DFT-r2SCAN gives a (111)-oriented surface of cadmium sulfide (CdS) [No. 216] (20.4 Å thick slab, stepped cut, 8.31 × 8.31 Å surface cell, γ = 60°, S atom 0.07 Å below the topmost atom on one of the two faces) (remark: may depend on the slab's thickness) a Bader effective charge Q of -0.81 e and a shortest sulfur-cadmium distance of 2.444 Å.
DFT-r2SCAN predicts that SiO$_2$(10$\bar{1}$0) surface [No. 152] (α-quartz structure, 17.0 Å slab, a corrugated cut whose sides interlock by 1.15 Å, with O outermost on both sides, reconstructed in a cell of 7.31 × 7.31 Å at 96°, on one of the slab's two faces, for the Si atom 1.19 Å below the outermost atom) (remark: the slab may have begun to change phase, so it may depend on the thickness; may depend on the slab's thickness) has a Bader effective charge Q of 3.23 e and a shortest silicon-oxygen distance of 1.629 Å.
DFT-r2SCAN predicts that intermetallic Ni$_2$Al$_3$(10$\bar{1}$0) surface [No. 164] (D513 structure, 17.3 Å slab, cut between atomic planes 1.16 Å apart, with Al outermost on one side and Ni and Al on the other, reconstructed in a cell of 6.30 × 6.30 Å at 101°, on the side cut with Al outermost, for the Al atom 2.30 Å below the outermost atom) has a Bader effective charge Q of 1.72 e and a shortest aluminum-nickel distance of 2.422 Å.
DFT-r2SCAN gives the (110) surface of CeO2 [Fm-3m] (fluorite-type structure, 15.4 Å slab, with a stepped cut in a cell of 3.85 × 10.88 Å, for the outermost O atom) (remark: may depend on the slab's thickness) a Bader effective charge Q of -1.19 e and a shortest oxygen-cerium distance of 2.318 Å.